Computed values

MgCd2As2 (I41/acd); r2SCAN+rVV10; volume 24.7 Å³ per atom
K4Cu2O3 (P-1); r2SCAN+U; volume 21.7 Å³ per atom
Ga1 I1 Te1 (#156); HSE06+D3; calculated band gap 1.83 eV
KAl3SnP4 (P63mc), temperature: 300; Boltzmann equation in r2SCAN+rVV10; mean lattice thermal conductivity at 300 K by the Boltzmann equation in r2SCAN 11.31 W/(m K); lattice thermal conductivity in r2SCAN with dispersion forces at 300 K in the worst direction 1.90 W/(m K); ratio of the lattice thermal conductivity in r2SCAN with dispersion forces at 300 K in the best direction to that in the worst 8.4; mean width of the phonons, as a share of their frequency, in r2SCAN with dispersion forces at 300 K 0.5 %; share of the lattice thermal conductivity that is tunnelling between modes at 300 K by the Boltzmann equation in r2SCAN 0.87 %
Cs2 Ni2 O12 W3 (#198), temperature: 300; Boltzmann equation in r2SCAN+U (remark: without scattering by spins); mean lattice thermal conductivity at 300 K by the Boltzmann equation in r2SCAN+U 0.78 W/(m K); lattice thermal conductivity in its worst direction at 300 K by the Boltzmann equation in r2SCAN+U 0.78 W/(m K); ratio of the best direction's lattice thermal conductivity to the worst's at 300 K by the Boltzmann equation in r2SCAN+U 1.00
ScC (scandium monocarbide) (#15); r2SCAN meta-GGA; net moment 0.00 μB per atom
Cs1 Cu1 Te1 (#194); HSE06 hybrid DFT; calculated band gap 1.50 eV
P3 Pb4 Sb1 (#147), temperature: 600, bands: hse06, carriers: holes, doping: 19; perturbation theory (r2SCAN); electronic permittivity, as AMSET was given it 16.7
CaO2 (calcium peroxide) (#64); r2SCAN meta-GGA; shear modulus 47 GPa; Young's modulus 122 GPa
Tb1 Te2 Tl1 (#166); a thermal average over PBEsol's bands (fitted to HSE06's); electrons' conductivity mass on HSE06's bands 0.876 mₑ
MgGa(CN2)2(OH) (#1); r2SCANh, of the electrons alone, at long wavelengths; birefringence 0.472; refractive index 1.837
Sb1 Sn2 (#164); r2SCAN+rVV10; density 6.96 g/cm³; energy above competing phases 48 meV/atom; cohesive energy 3.20 eV/atom; states at Fermi level 0.51 per eV per atom